Q: What does r²SCAN give for Cu2Ta4O11 (C2/c)?
A: The volume is 12 Å3/atom.

Task: estimate the HSE result for Mg5ZnN4 (Pmmn).
Answer: volume 12 Å3/atom

Q: What does r²SCAN+rVV10 give for the (10-10) surface of Au2InBi2 (P63/mmc)?
A: The vacuum work function is 4.2 eV.

Q: What does r²SCAN give for NiCuBe2 (Fm-3m)?
A: The K0 is 174 GPa.

Q: What does r²SCAN give for KSr5Mn6O18 (Cmcm)?
A: The formation energy is -2.5 eV per atom.

Q: What does r²SCAN+rVV10 give for Sb(SeO3)F3(001) (C2/m)?
A: The surface formation energy is 0.1 J m⁻².

Q: What does r²SCAN give for Cu2AlBTe4 (I-4)?
A: The volume is 24 Å3/atom.

Q: What does the study of adsorption in HSE06+D4 (starting from r²SCAN's structures) give for Ni10Ir5OsTe32(001) (C2)?
A: The hydrogen adsorption energy E_ads at the HSE06-D4 level is -0.07 eV, the sulfur adsorption energy E_ads at the HSE06-D4 level is 0.30 eV and the HSE06+D4 adsorption energy difference (H minus S) is -0.37 eV.

Task: estimate the r²SCAN+rVV10 result for GeSi3 (P-4m2).
Answer: shear modulus of elasticity 66 GPa and Young's modulus (Y) 160 GPa

Task: estimate the r²SCAN+rVV10 result for Tl2Pb2Te3 (R-3m).
Answer: formation energy -0.4 eV per atom

Q: What does r²SCAN give for RbNbO2(0001) (P63/mmc)?
A: The E_vac − E_VBM is 2.6 eV.

Task: estimate the HSE result for Zn7BeTeSe7 (P3m1).
Answer: computed band gap Eg 1.5 eV

Task: estimate the r²SCAN+D4 result for Bi4Se (R-3m).
Answer: ρ 8.93 g/cm3, ΔE vs. competing phases 15 meV/atom and Fermi-level density of states 0.10 per eV per atom

Task: estimate the HSE06+D3 result for Rb2BaOTe (P212121).
Answer: computed min. direct gap 2.87 eV and ρ 4.81 g/cm3

Task: estimate the HSE result for Bi2Si3O9 (P63/m).
Answer: computed min. direct gap 5.09 eV

Task: estimate the r²SCAN result for Y9N11 (P4/mmm).
Answer: average surface energy γ_avg of the Wulff particle 0.34 J m⁻², percentage of total facet area from the dominant form in the equilibrium morphology 77 %, Wulff shape flatness 6.75, particle elongation (Gibbs–Wulff construction) 1, degree of sphericity of the equilibrium crystal habit 0.52 and energy of formation of a 5 nm nanocrystal -1.625 eV per atom

Q: What does r²SCAN+rVV10 give for Na5Al32Ge4 (P4mm)?
A: The K0 is 55 GPa.

Q: What does r²SCAN+rVV10 give for BaY2Sn2Se (Pmmn)?
A: The ρ is 5.87 g/cm3, the ΔE vs. competing phases is 46 meV/atom, the atomization energy per atom is 4.77 eV per atom and the Fermi-level density of states is 0.40 per eV per atom.

Q: What does RPBE give for Co2CrGe(110) (Fm-3m) (slab: large)?
A: The Ead of N using RPBE is -1.33 eV, the Ead of O using RPBE is -0.88 eV and the RPBE adsorption energy difference E_ads(N) − E_ads(O) is -0.45 eV.

Q: What does derived from HSE06, and from the study of a defect (r²SCAN, against HSE06's band edges, with one trapped carrier's self-interaction removed) give for an In dopant on a Cd site in LiCu4Cd10Ga5S20 (I-4)?
A: The formation energy of the ionized donor at the CBM is 0.93 eV.

Task: estimate the r²SCAN result for Ni7GeN (Pmma).
Answer: formation energy 0.0 eV per atom

When As4S4 (realgar, P21/c) is measured, the density is 3.48 g/cm³ (mineral specific gravity).
Task: estimate the r²SCAN+D4 result for As4S4 (C2/c).
Answer: ρ 3.50 g/cm3 and ΔE vs. competing phases -7 meV/atom

Q: What does r²SCAN+U give for SrCu2O3 (Cmmm)?
A: The max. atomic moment is 0.59 μ_B, the magnetization is 0.00 T and the FM stabilisation energy against the most favourable competing order is -167 meV per magnetic atom.

Experiment gives KVO3 (Pbcm) a formation enthalpy of -1170 kJ/mol, or -2.425 eV/atom (orthorhombic).
Q: What does r²SCAN give for KVO3 (potassium vanadium trioxide) (Pbcm)?
A: The formation energy is -2.5 eV per atom.

Task: estimate the r²SCAN result for CaRh2Ga2 (Fddd).
Answer: volume 19 Å3/atom

Q: What does r²SCAN give for the (20-23) surface of dhcp La (P63/mmc)?
A: The surface formation energy is 0.8 J m⁻².

Task: estimate the r²SCAN+rVV10 result for Rb2VSe3(201) (Cmcm).
Answer: surface formation energy 0.3 J m⁻²

Task: estimate the r²SCAN result for FeNi6Si (Fm-3m).
Answer: ρ 8.50 g/cm3, ΔE vs. competing phases 31 meV/atom, atomization energy per atom 4.91 eV per atom and Fermi-level density of states 0.65 per eV per atom

Q: What does r²SCAN+U ΔSCF, scaled to measurement give for RbSrCl3 (R-3)?
A: The estimated E_abs (Ce³⁺, lowest 4f→5d) is 3.76 eV.

Q: What does r²SCAN give for WNi6Ge(001) (P4/mmm) (slab: large)?
A: The r²SCAN adsorption energy of H is -0.70 eV, the r²SCAN adsorption energy of Cl is -1.95 eV and the hydrogen adsorption energy minus chlorine adsorption energy with the r2SCAN meta-GGA functional is 1.26 eV.

Task: estimate the r²SCAN result for Ta2NbHg (P4/nmm).
Answer: formation energy 0.1 eV per atom

Q: What does r²SCAN give for the (105) surface of Pt3Sb (I4/mmm)?
A: The surface formation energy is 1.0 J m⁻².